Calculated properties

Within r2SCAN+rVV10, OsO₄ in C2/c is found to have a me* of 2.70 m0.
MgGeTeO₆ in P3̄1c was studied in DFT (r2SCAN), where its me* equals 0.40 m0.
C₃₄H₂₄N₆O₁₀Zn₂ in P1̄ was studied in r2SCAN+rVV10, where its me* equals 10.00 m0.
Within r2SCAN+U, TlSrMoF6 in P-31c is found to have a me* of 0.81 m0.
Within r2SCAN+rVV10, PaTl₂Sb₂S₆ in C2/m is found to have a me* of 0.70 m0.
K14Ba2O9 in P-3 was studied in DFT (r2SCAN), where its me* equals 0.47 m0.
Within DFT (r2SCAN), CsCO3 in P21/c is found to have a me* of 16.00 m0.
Ba2ZnF6 in I4/mmm was studied in DFT (r2SCAN), where its me* equals 0.61 m0.
VAg₃Se₃S in R3m was studied in r2SCAN+rVV10, where its me* equals 5.20 m0.
C₂₀H₂₀N₄ in P1̄ was studied in r2SCAN+rVV10, where its me* equals 9.20 m0.
Within DFT (r2SCAN), Mg3ZnO4 in Pmmm is found to have a me* of 0.34 m0.
Within r2SCAN+rVV10, Ra₂SbCl in R3̄m is found to have a me* of 0.43 m0.